compound, symmetry, system, theory, MLFF-predicted migration energy Em of Cu_i along the easiest route [eV]
Ba3WN4, Pbca, "ion: Cu, by: interstitial, directions: 1", a learned potential (on structures that it relaxed and DFT didn't), 1.178
norbergite-type Fe3BO6, -, "ion: Cu, by: interstitial, directions: 1", a learned potential (on structures that it relaxed and DFT didn't), 1.092
Ti2SnO6, P42/mnm, "ion: Cu, by: interstitial, directions: 1", a learned potential (on structures that it relaxed and DFT didn't), 0.797
Bi2Au4O5, Pnna, "ion: Cu, by: interstitial, directions: 1", a learned potential (on structures that it relaxed and DFT didn't), 0.956
NiGeTeO6, P-31c, "ion: Cu, by: interstitial, directions: 1", a learned potential (on structures that it relaxed and DFT didn't), 0.278
CrVMoO7, P-1, "ion: Cu, by: interstitial, directions: 1", a learned potential (on structures that it relaxed and DFT didn't), 1.26
forsterite (magnesium orthosilicate), -, "ion: Cu, by: interstitial, directions: 1", a learned potential (on structures that it relaxed and DFT didn't), 0.982